DFT results

Q: What does r2SCAN ΔSCF give for an In atom (with a share of the trapped electrons; neighbours O at 2.07, 2.30 and 2.56 Å; H at 2.07 Å; nearest metal In at 2.84 Å; 1.93 Å from the defect) at an O vacancy holding one H (charge -1; as H on metal; the missing O was bonded to 2 In and 1 Zn; nearest metals In at 1.9 Å, In at 2.0 Å, In at 2.6 Å, Ga at 3.2 Å and Ga at 3.3 Å) in non-crystalline InGaZnO4 formed by cooling at 270 kelvin per picosecond (remark: not checked against measurements; a learned potential made the glass; metals trap two of the electrons, and in HSE06 such forms are almost never as stable as charge +1; includes a lasting rearrangement of the glass; without the cell's charged background, about 0.2 eV higher per unit of positive charge)?
A: The In 3d core-level shift (CLS) from the mean In binding energy in the pristine film is -0.15 eV.